DFT results

the Wannier-Mott model (on r2SCAN's masses and permittivity) gives hexagonal BeTe in P63mc (remark: by the Wannier-Mott model) a calculated exciton binding energy Eb accounted for in the optical band gap of 0.05 eV.